Computed values

orthorhombic CsNO3 in Pmmn, #59 by mTASK => theoretical lowest direct bandgap 4.878 eV
orthorhombic TaRh2B4 in Immm, #71, -1.5% strain applied along the [001] axis by HISS => V/N 9.2 Å³ per atom